First-principles data

## *Si<sub>3</sub>H<sub>8</sub> + *Cl → *SiH<sub>3</sub>SiH<sub>2</sub>SiH<sub>2</sub> + *HCl on tetragonal WSi<sub>2</sub>(112), Si-terminated, with 8.0 Cl/nm² preadsorbed, lateral cell area: 1.24 nm²
rev-vdW-DF2 results
remark: the layer has a lower arrangement that the search missed; the barrier may be too high, as the path starts above the reactants' lowest state; the surface itself rearranges; the layer rearranges into a higher form than its reference, and a lower one may exist; may include a further rebuilding of the surface
Si-H bond length in the transition state (breaking bond): 1.80 Å
forming H-Cl bond distance at the TS: 1.66 Å
magnitude of the imaginary vibrational wavenumber at the saddle point, slab kept rigid: 774 cm⁻¹
Bader charge on the adsorbate in the transition state (net): -0.20 e
E<sub>ZPE</sub>(TS) − E<sub>ZPE</sub>(IS): -0.10 eV